Simulation summary

At the DFT-r2SCAN level, La6MgCo2 (Immm) shows a La–Co nearest-neighbor distance of 2.44 Å, a Mg–Co nearest-neighbor distance of 2.88 Å and a La–Mg nearest-neighbor distance of 3.20 Å.
According to DFT-r2SCAN, La2Ir2Ga (C2/c) has an elastic modulus c11 of 142 GPa, an elastic modulus c12 of 88.5 GPa, an elastic modulus c13 of 83.7 GPa, an elastic modulus c22 of 136 GPa, an elastic modulus c23 of 88.8 GPa and an elastic modulus c33 of 146 GPa.